Q: What does a mean-field microkinetic model on rev-vdW-DF2 (worse than guessing on published processes) give for thermal ALD of CoAl on Al/Co-terminated CoAl(110) from Co2(CO)8, then AlI3, then H2 (doses: 10 Pa for 2 s then 100 Pa for 10 s then 100 Pa for 10 s, with 5 s purges) (remark: this model missed its lab check; growth from the precursor alone may be false; the model has no sink for the precursor's carbon, so any that stays limits growth; by-products leave only because the model's crowding weakens their binding; unlimited, CVD-like growth from an endless supply of gas, off the film's composition, with solid C favoured)?
A: The net Al GPC at 100 °C is 0.014 atoms/nm², the net Co GPC at 100 °C is 6.6 atoms/nm², the net Al GPC at 200 °C is 0.34 atoms/nm², the net Co GPC at 200 °C is 5900 atoms/nm², the net Al GPC at 300 °C is 0.95 atoms/nm² and the net Co GPC at 300 °C is 170000 atoms/nm².

Q: What does a mean-field microkinetic model on rev-vdW-DF2 (worse than guessing on published processes) give for thermal ALD of RuAl on Al-terminated RuAl(100) from RuH2(PF3)4, then Al(C2H5)3 (doses: 10 Pa for 2 s then 100 Pa for 10 s, with 5 s purges) (remark: this model missed its lab check; growth from the precursor alone may be false; no growth of RuAl, with solid RuP2 favoured; that may be false, as this functional puts deposition too far uphill)?
A: The net Al GPC at 100 °C is 0.00 atoms/nm² and the net Ru GPC at 100 °C is 0.00 atoms/nm².